DFT results

Compound  Symmetry  Theory  Length of lattice vector a [Å]  b-axis length [Å]  c-axis length [Å]  Crystal density [g/cm^3]  Average nearest-neighbour interatomic distance [Å]  Average interlayer spacing [Å]
SnSi4C3Ge2  Imm2  r2SCAN+rVV10  3.116  3.226  31.79  4.285  2.025  15.89